compound & space group & method & result \\
\hline
orthorhombic S$_{3}$SnSr & Pnma & DFT (PBE) & calculated direct band gap 0.835 eV \\
tetragonal O$_{4}$TiV & P-42$_{1}$m & DFT (PBEsol) & DOS within ~0.4 eV of E$_{F}$ 0.393 states/eV per atom; near-E$_{F}$ spin polarization 80.71 %; maximum atom-resolved spin moment 0.720 μ_B \\
tetragonal K$_{2}$O$_{6}$SbTa & P4/mmm & PET-MAD-S 1.6 (machine-learned potential) & isotropic shear modulus μ (Hill approximation) 127.9 GPa; Hill-averaged Young's modulus 309.1 GPa; elastic stiffness constant C$_{11}$ 400.5 GPa; elastic stiffness constant C$_{12}$ 64.39 GPa; elastic stiffness constant C$_{13}$ 64.46 GPa; elastic stiffness constant C$_{33}$ 403.9 GPa \\
hexagonal AgMgP & P-62m & PET-OMat-S (machine-learned potential) & elastic stiffness constant C$_{44}$ 12.14 GPa \\